DFT-PBEsol run on Na3As-type trisodium phosphide, (10-10) facet, t_film = 17.1 Å finished: electron work function = 3.03 eV
PET-OMat-S (machine-learned potential) run on Ag15In4Sn (space group P4/mmm, No. 123), neutral v_In defect (site 1 of 2), 40-atom host supercell, chemical potentials taken from the elemental phases finished: defect formation energy = 0.74 eV
HSE12s run on Zr5Ga3, (101)-oriented film, about 7 Å thick, with silicon in place of the outermost gallium finished: calculated bandgap energy = 0.00 eV
HISS run on TaNb6 (space group I4/mmm), (100) surface, 8.2 Å film finished: average DOS within approximately ±0.2 eV of the Fermi level = 0.646 states/eV per atom
r2SCAN+rVV10 run on titanium aluminium carbide 312 (Ti3AlC2) (space group P6_3/mmc, No. 194), Ni_Al defect, sublattice concentration 1/8 finished: substitution energy E_sub = 1.63 eV
DFT-PBEsol run on TaNi5 (space group P2/m, No. 10) finished: volume per atom = 11.4 Å³/atom
DFT-HSE06 run on Ba2Ag3GaAl4 (space group P-4m2, No. 115), Cu_Ag defect (5-fold site), x_Cu = 6.67% finished: average DOS within approximately ±0.4 eV of the Fermi level = 0.474 states/eV per atom
v2-sregTM run on AuAl (space group Pnma, No. 62), (100) facet, t_film = 15.5 Å finished: electron work function = 4.40 eV
TASK run on Li2FeBr4 (space group Cmmm, No. 65) finished: maximum local spin moment = 3.675 μB
AK13 run on Cd3ZnHgSeTe4 (space group Pm, No. 6) finished: direction-averaged hole mass m_h (harmonic mean) = 0.308 m₀
optPBE-vdW run on Ta8Ir (space group I4/mmm, No. 139), neutral v_Ta defect (14-fold site), Ta-rich limit, 27-atom supercell (remark: doubtful: it includes the strain energy of another functional's geometry) finished: defect formation energy = 3.26 eV
LAK run on chromium disulfide (CrS2) (space group R3m, No. 160), two-dimensional crystal, N = 4 layers finished: direction-averaged hole mass m_h (harmonic mean) = 1.688 m₀
MACE-MPA-0 (machine-learned potential) run on CaMg5Ag2 (space group Immm, No. 71), (010) facet, t_film = 4.3 Å finished: γ_surf = 0.69 J m⁻²
optB86b-vdW run on BaPt4Al4 (space group I4/m, No. 87), (101) facet, t_film = 8.2 Å (remark: doubtful) finished: average DOS within approximately ±0.2 eV of the Fermi level = 0.421 states/eV per atom
r2SCAN+D3(BJ) run on PdBr3 (space group C2/m, No. 12) finished: a-axis lattice constant = 6.501 angstrom, b-axis length = 11.25 angstrom, c lattice constant = 6.028 angstrom, D_calc = 5.427 g/cc, nearest-neighbor distance averaged over all atoms = 2.523 angstrom, cell angle beta (conventional cell) = 106.0 °
BLYP run on MgCu2SnTe4 (space group P-42m), I substituting for Te, 1 in 16 (remark: doubtful: the average over energy may be far from the value at the Fermi level itself, and can even change the other way) finished: average DOS within approximately ±0.4 eV of the Fermi level = 0.196 states/eV per atom